Computed values

two-step (AB) thermal ALD of W on single-crystal W(110), A = WCl$_{6}$, B = B$_{2}$H$_{6}$, doses: 10 Pa for 2 s then 100 Pa for 10 s, with 5 s purges; a mean-field microkinetic model on RPBE//rev-vdW-DF2 (worse than guessing on published processes) (remark: this model missed its lab check; no growth of W; that may be false, as this functional puts deposition too far uphill); net W GPC at 100 °C: 0.00 atoms/nm²
Cu3Pt (Pm-3m), cleavage on the (100) plane, L12 structure, cut between atomic planes 1.84 Å apart, with Cu and Pt outermost on one side and Cu on the other; PBEsol on rescaled r²SCAN geometries (remark: not checked against measurements); relaxed work of separation W$_{sep}$ in the 1×1 surface cell (both surfaces combined): 4.02 J/m²; unrelaxed work of separation (both surfaces combined): 4.05 J/m²; critical stress σ$_{c}$ for rigid cleavage, estimated at the r²SCAN peak-stress opening: 27.8 GPa
gas-phase dissociation Y(NH2)(OiPr)2⁻ → Y(OiPr)2 + NH2⁻; ωB97M-V//ωB97X-D3(BJ) (remark: not checked against measurements); ΔE of dissociation at 0 K: 3.73 eV
monoclinic HfO$_{2}$, defect pair of a Hf monovacancy and the H interstitial, spin-polarized, total moment 1 μB at charge state -2 and 0 μB at charge state -3; HISS (remark: one charge is never the lowest (negative U); this method missed its lab check); (2-/3-) level relative to the valence band maximum: 2.18 eV; (2-/3-) level's depth below the conduction band minimum: 4.40 eV
amorphous In-Ga-Zn-O (In:Ga:Zn = 1:3:6), O atom (bonded to 1 Ga and 2 Zn; 2.51 Å from the defect) at an O vacancy holding two H (charge 0; as two H on metals; the missing O was bonded to 2 Ga and 1 Zn; nearest metals Ga at 1.8 Å, Ga at 1.9 Å, Zn at 2.5 Å, Ga at 2.6 Å and Zn at 3.2 Å); r²SCAN (remark: such values missed their lab check; a learned potential made the glass); ¹⁷O quadrupole coupling C_Q (eQV_zz/h): 4.13 MHz; EFG tensor asymmetry: 0.71
lone F atom on a substrate-free monolayer of hexagonal BN with one vacant N site, faces of the relaxed defect differ, and one is labelled the upper face; RPBE-D3(0) on r²SCAN+rVV10 geometries (remark: r2SCAN+rVV10 missed the one such barrier measured; only between two bound sites, not for getting free; leaving the opening costs more; partly strain, at r2SCAN+rVV10's lattice constant); translocation barrier from the upper-side landing site: 3.85 eV; penetration barrier from the landing site, approaching from below: 3.85 eV
a-SiO$_{2}$ surface, OH coverage 4.1 nm⁻², reaction O-H* + O-GeH3* → (O)2GeH2* + H2 (later ligand exchange; following O-H* + Ge2H6 → O-GeH3* + GeH4; the grafted Ge is bonded to one O of the surface; GeH3 = germyl), 1.45 nm² supercell; r²SCAN+rVV10 (remark: not checked against measurements; one patch of a glass that a learned potential made); ΔE$_{r}$ at the best site identified, products at infinite separation: 0.09 eV
β-Si3N4(0001) with 6.0 NH2 and 6.0 NH per nm², reaction N-Ti(NMe2)3* + N2H4 → N-Ti(NMe2)2(NHNH2)* + HNMe2 (co-reactant's ligand exchange; following N-H* + Ti(NMe2)4 → N-Ti(NMe2)3* + HNMe2; the grafted Ti is bonded to one NH of the surface), 1.50 nm² cell; transition-state theory on r²SCAN+rVV10 (remark: this method missed its lab check on barriers); log10 k for the surface reaction of the adsorbed reactant (k in s⁻¹, 300 °C): 5.5; log10 k for the surface reaction of the adsorbed reactant (k in s⁻¹, 400 °C): 6.6
wurtzite GaN, defect pair of a Cd-on-Ga substitution and interstitial Ga, charge 0, atom: N with 3 Ga at 1.90 Å and 1 Cd at 2.12 Å, 2.1 Å from the defect; PBEsol ΔSCF on r²SCAN geometries (remark: such values missed their lab check); N 1s XPS chemical shift relative to the defect-free host: -0.47 eV
Al(CH$_{3}$)$_{2}$F* dissociation to Al(CH$_{3}$)F* + CH$_{3}$* on Ni$_{2}$Al$_{3}$(10$\bar{1}$1)-Al; r²SCAN+rVV10//rev-vdW-DF2 (remark: this method puts whole depositions too far uphill); reaction energy for separately adsorbed reactants and products: -0.30 eV
the reactant complex of the gas-phase ligand exchange AlH(CH3)2 + Si(CH3)3(N(CH3)2) → AlH(N(CH3)2)(CH3) + Si(CH3)4, singlet; ωB97X-D3(BJ); d(Si–C) for the bond formed by the reaction: 4.09 Å; Si-C MBO (bond formed on reaction): 0.00
interstitial O near the interface of amorphous Al2O3 on bixbyite In2O3(001), 0.4 Å into the amorphous Al2O3 from interface 2, bonded to 2 Al + 1 In at charge +2, bonded to 4 Al at charge -2; HSE06 (remark: one site in one model; the defect moves or rebonds away from this site; its depth differs with its charge; a lower state of another sort isn't counted; this method missed its lab check); defect effective U parameter centered on charge state +1: 0.58 eV
amorphous In-Ga-Zn-O (In:Ga:Zn = 3:2:1), O atom (bonded to 2 In and 1 Ga; 3.58 Å from the defect) at an O vacancy (charge +2; the missing O was bonded to 1 In and 2 Ga; nearest metals Ga at 1.7 Å, In at 2.4 Å, Ga at 2.9 Å, Ga at 3.0 Å and In at 3.4 Å); HSE06 on r²SCAN geometries (remark: such values missed their lab check; a learned potential made the glass; includes a lasting rearrangement of the glass); ¹⁷O quadrupole coupling C_Q (eQV_zz/h): 6.20 MHz
H-capped Si(110) surface, one H per top-layer Si atom, reaction Si-H* + SiH3(NiPr2) → Si-SiH3* + HNiPr2 (ligand exchange on a hydrogen-ended surface), 1.25 nm² supercell; r²SCAN+rVV10; ZPE shift of the forward reaction barrier, from the adsorbed state: 0.11 eV; change in the transition-state energy on including ZPE, versus separated reactants: 0.12 eV; zero-point energy correction to the adsorption energy before reaction: 0.01 eV; ZPE contribution to the overall reaction energy, with reactants and products both at infinite separation: 0.08 eV
the gas-phase oxidative addition Rh(C2H4)2(acac) + HBr → RhH(C2H4)2(acac)Br, acac: acetylacetonate; transition-state theory with Eckart tunneling on ωB97M-V//ωB97X-D3(BJ) (remark: this method missed its lab check on rates; part of the path wasn't followed, so the barrier may be higher; may be far slower at low pressure); log₁₀[k$_{∞}$(100 °C)/(cm³ molec⁻¹ s⁻¹)]: -18.9; log₁₀[k$_{∞}$(200 °C)/(cm³ molec⁻¹ s⁻¹)]: -17.7; log₁₀[k$_{∞}$(300 °C)/(cm³ molec⁻¹ s⁻¹)]: -16.9; log₁₀[k$_{∞}$(400 °C)/(cm³ molec⁻¹ s⁻¹)]: -16.3
P-4m2 phase of GaAlAs$_{2}$ in which cadmium substitutes for 12.5% of the aluminum atoms (1.4×10²¹ dopants per cm³), ordered alloy, neutral dopants in a periodic supercell, undoped r2SCAN lattice parameters, without SOC; r²SCAN (remark: the same calculation in HSE06 missed its lab check); calculated hole-induced band gap change in the pristine host (jellium model, equal carrier density): 0.026 eV; optical gap widening in a charged cell of the undoped host with as many holes and a uniform negative background: 0.409 eV; optical mass of the pristine host at the same hole density with compensating jellium: 0.514 m0; unscreened plasma frequency ħω_p (undoped host, same hole density, compensating jellium): 1.92 eV
nickel interstitial in amorphous La$_{2}$O$_{3}$, charge state +2, averaged over the lowest-energy site in each cell; r²SCAN (remark: this method missed its lab check; a learned potential made the glass); shortest Ni–X distance (X = any atom): 1.89 Å
reaction Ru(CH3)Cp(CO)2* → RuCp(CO)2* + CH3* on Ru(0001) precovered with 7.5 CO per nm², supercell area of 1.59 nm²; rev-vdW-DF2; d$_{TS}$(Ru-C), breaking bond: 2.47 Å; absolute value of the transition-state imaginary frequency, frozen slab: 321 cm⁻¹; net charge on the adsorbate at the saddle point (Bader partitioning): -0.55 e; zero-point energy correction to the forward activation energy: -0.10 eV
B3 AlAs, defect pair of a Be-on-Al substitution and an O-on-As substitution, charge 0, C3v symmetry, atom: the defect's O, with 3 Al as neighbours; r²SCAN; on-site IFC along the stiffest principal axis (rest of the lattice fixed): 10.4 eV/Å²; self-force constant along the middle principal axis with the rest of the lattice frozen: 10.4 eV/Å²; on-site IFC (softest axis, other atoms fixed): 5.79 eV/Å²
Ru2Al3 (I4/mmm), Zn on Ru's site, rich limits set by the pure elements or spontaneous vacancies, ignoring other compounds; optB86b-vdW on r²SCAN geometries (remark: not checked against measurements); solution energy of Zn under Ru-rich conditions, relative to bulk Zn: 1.56 eV; solution energy of Zn under Al-rich conditions, relative to bulk Zn: -0.11 eV
($\bar{1}$11)-oriented HfF$_{4}$ surface, reaction HfCl* + F* + SiCl4(g) → HfCl2* + SiFCl3(g) at a top Hf atom (originally bonded to 6 F), 1.78 nm² supercell; HSE06-D3(BJ)//r²SCAN+rVV10 (remark: not checked against measurements); reaction energy of ligand uptake: -0.32 eV
amorphous In-Ga-Zn oxide (In:Ga:Zn = 2:1:2), In atom (bonded to 5 O; 3.11 Å from the defect) at interstitial H (charge +1; as a hydroxyl; nearest metals Zn at 2.5 Å, In at 2.6 Å, In at 2.7 Å, Zn at 2.9 Å and In at 3.1 Å); LAK on r²SCAN geometries (remark: such values missed their lab check, which had only other elements; a learned potential made the glass); C_Q(¹¹⁵In): 154 MHz
initially clean rutile GeO$_{2}$(110) with 0.9 O atoms per nm² each replaced by 2 Cl atoms, 1.07 nm² supercell; RPBE//r²SCAN+rVV10 (remark: sensitive to the slab's thickness); change in vacuum level on surface modification, aligned to the potential in the slab interior: 0.04 eV
Si(001) with an overlayer of SiO$_{2}$ (model 3), O atom (bonded to 2 Si at 1.61 to 1.67 Å with an angle of 134°; 3.0 Å from the defect's centre; 1.4 Å into the amorphous SiO2 from the interface) at a Si dangling bond (backed by three Si, a centre of the Pb family) with B in place of the Si (charge -1; spin moment 1 μB; 1.1 Å into the Si from the interface) in a stack; HSE06 ΔSCF (remark: atoms' shifts narrowly missed their lab check; one small model of the interface; the mean of any spin-split line); O 1s chemical shift from the average binding energy in the bulk-like region of the amorphous SiO$_{2}$ in the absence of the defect: -1.45 eV